{"compound": "monoclinic Pb₂GeO₄", "space_group": "No. 14", "method": "DFT-PBEsol", "conduction-band effective mass [m_0]": 0.76}
{"compound": "cubic Ne", "space_group": "No. 225", "method": "rVV10", "remark": "doubtful: two programs disagree under rVV10", "volume per atom [A^3/atom]": 18}
{"compound": "monoclinic Rh₇Sn₃", "space_group": "No. 12", "system": "+3% [010] uniaxial strain, lateral dimensions fixed", "method": "DFT-r2SCAN", "density of states N(E) averaged over approximately EF ± 0.2 eV [states/eV per atom]": 0.675, "E(ε) − E(0) [meV per atom]": 11.53, "uniaxial stress (+ tensile, − compressive) [GPa]": 7.813}
{"compound": "La3HfN2", "space_group": "I4/mmm", "method": "RPA@r²SCAN", "heat of formation [eV per atom]": -0.9}